Task: estimate the HISS result for ordered Hf0.6Ti0.4SSe (Cm, #8).
Answer: theoretical minimum direct band gap 1.030 eV

Q: What does DFT-PBEsol give for TiNi3Si2 (C2/m, #12) (at the lattice parameters of ZrNi3Si2)?
A: The theoretical bandgap is 0.00 eV.